compound & space group & case & functional & result \\
\hline
BaLaCuS2Te & Cmcm, #63 & - & PET-MAD-S 1.6 (machine-learned potential) & highest zone-centre vibration of the computed cell 269.1 cm⁻¹ \\
magnesium germanium nitride (MgGeN2) & R-3m, #166 & +1.5% biaxial strain parallel to (10-10) & N12 & volume 9.4 Å³ per atom \\